Calculated properties

When PH$_{3}$ adsorbed on Si-terminated t-MoSi$_{2}$(112) is calculated with r2SCAN+rVV10//rev-vdW-DF2 (remark: the same calculation in rev-vdW-DF2 missed its lab check on binding energies), the harmonic free energy of adsorption at 10 Pa (200 °C) is 0.37 eV, the harmonic free energy of adsorption at 10 Pa (300 °C) is 0.59 eV and the harmonic free energy of adsorption at 10 Pa (400 °C) is 0.80 eV. When BCl$_{3}$/Mo(321) is calculated with rev-vdW-DF2 (remark: this method missed its lab check on binding energies; some starts fell apart, so it may be short-lived), the harmonic free energy of adsorption at 10 Pa (200 °C) is -1.13 eV, the harmonic free energy of adsorption at 10 Pa (300 °C) is -0.89 eV and the harmonic free energy of adsorption at 10 Pa (400 °C) is -0.64 eV. When molecularly adsorbed H(acac) on Ru(0001) (Hacac: acetylacetone (enol)) is calculated with rev-vdW-DF2 (remark: this method missed its lab check on binding energies), the harmonic free energy of adsorption at 10 Pa (200 °C) is -0.30 eV, the harmonic free energy of adsorption at 10 Pa (300 °C) is 0.01 eV and the harmonic free energy of adsorption at 10 Pa (400 °C) is 0.32 eV. We ran r2SCAN+rVV10//rev-vdW-DF2 on O$_{3}$/Ir(211) (remark: the same calculation in rev-vdW-DF2 missed its lab check on binding energies; a stray imaginary mode, so a lower structure may lie near; some starts fell apart, so it may be short-lived) and found that its harmonic free energy of adsorption at 10 Pa (200 °C) is -2.80 eV, its harmonic free energy of adsorption at 10 Pa (300 °C) is -2.58 eV and its harmonic free energy of adsorption at 10 Pa (400 °C) is -2.35 eV.